When the Cd–Mg complex (Cd_Ga–Mg_Ga) in 3C-gallium phosphide (charge -1, spin 1/2, about Cs symmetry, nucleus: P with 4 Ga at 2.36 to 2.37 Å, 7.72 Å from the atom with the most spin) is calculated with DD-PBE0 on HSE06 geometries (remark: the isotropic part lacks core polarization), the A_iso(³¹P) is 13.5 MHz and the b(³¹P) (A∥ = a + 2b) is 13.3 MHz. When a Ga atom (with a share of the trapped electrons; neighbours O at 1.92, 2.01, 2.01 and 2.11 Å; nearest metal Ga at 2.46 Å; 3.34 Å from the defect) at interstitial H (charge -1; as a hydroxyl; nearest metals Ga at 2.5 Å, Ga at 2.6 Å, Ga at 3.1 Å, Ga at 3.1 Å and Ga at 3.2 Å) in amorphous-phase Ga2O3 is calculated with LAK ΔSCF on r2SCAN geometries (remark: not checked against measurements; a learned potential made the glass; metals trap two of the electrons; includes a lasting rearrangement of the glass; without the cell's charged background, about 0.2 eV higher per unit of positive charge), the XPS chemical shift ΔEb of the Ga 2p level relative to its mean in the defect-free film is -1.03 eV. We ran one-shot HSE06 on r2SCAN+rVV10 orbitals and geometries on a free-standing (010) slab of polar orthorhombic (Pca21) Hf0.5Zr0.5O2 with 6 cation layers (polar axis c, Hf and Zr in alternate planes, 2×1 cell, bare, doped with 2 Gd for Hf and 1 O vacancy per 53 Å² cell, dopants in the outermost cation layer) (remark: not checked against measurements; the k-mesh can miss a band edge; 4f levels left out) and found that its vacuum level on the side nearer the dopants minus the valence band edge energy is 7.07 eV, its ionisation potential of the surface furthest from the dopants is 8.85 eV, its electron affinity χ on the dopant side is 2.26 eV, its electron affinity of the far surface is 4.04 eV and its calculated energy band gap (counting any surface states) is 4.81 eV. We ran r2SCAN+rVV10 on a 6-cation-layer (100) free-standing slab of ZnO in the body-centred tetragonal (P42/mnm) phase (2×1 slab with HF adsorbed on both sides, 2 per 36 Å² on each, indexed to a 5.5 × 5.5 × 3.3 Å cell) (remark: not checked against measurements) and found that its cation sublattice layer spacing L1–L2 (L1 at the surface, both faces averaged) is 2.785 Å, its cation sublattice layer spacing L2–L3 (L1 at the surface, both faces averaged) is 2.749 Å and its cation sublattice layer spacing L3–L4 (L1 at the surface, both faces averaged) is 2.746 Å. When a Ga atom (bonded to 3 N at 1.99 to 2.03 Å and 1 Si at 2.53 Å; 0.0 Å from the defect's centre; 0.5 Å into the Al0.25Ga0.75N from the interface at the metal face (0001) of Al0.25Ga0.75N) at a Ga dangling bond (backed by three N) (charge -1; 0.5 Å into the Al0.25Ga0.75N from the interface at the metal face (0001) of Al0.25Ga0.75N) in a stack of Si3N4 on the polar planes of Al0.25Ga0.75N is calculated with r2SCAN ΔSCF on HSE06 geometries (remark: atoms' shifts narrowly missed their lab check; one small model of the interface; the defect has rebonded away from its first site), the Ga 2p binding energy shift referenced to the average in the interior of defect-free Al0.25Ga0.75N is -0.53 eV. We ran DD-r2SCAN on Ag on Si's site in α-quartz SiO2 (P3221) (net spin 2 μB at charge +1 and 1 μB at charge 0) (remark: the same atoms are lower as another defect; such values missed their lab check) and found that its Eem^vert (e⁻ capture, initial q = +1) is 6.44 eV, its vertical defect-to-conduction-band transition energy, initial charge 0 is 8.97 eV, its vertical emission energy for radiative hole capture at charge state 0 is 1.61 eV and its vertical photoionisation energy for hole release from charge state +1 is 4.14 eV. We ran PBEsol ΔSCF on r2SCAN+rVV10 geometries on a Mo atom (in F5Mo; bonded to 5 F, and to O of the surface) of reacted MoF6 (split into F5MoO (with O from the slab, on La) and F (on La)) on unfunctionalized (0001) face of hexagonal La2O3 (adsorbed at an areal density of 0.83/nm²) (remark: its lab check passed, but had no case like this; its calibration, in a metal, may not carry over; other products may be lower; a little less sure, as it converged slowly; functionals disagree widely; less sure for a transition metal in a compound) and found that its Mo 3d5/2 BE (vs. E_vac of the adsorbate-free surface, one-point calibration to experiment) is 237.52 eV. We ran rev-vdW-DF2 on Ti(CH3)2Cp2 adsorbed on N/Ti-terminated TiN(100) and found that its longest intra-adsorbate Ti-C bond length is 2.42 Å and its d_C–C of the adsorbed species is 1.42 Å.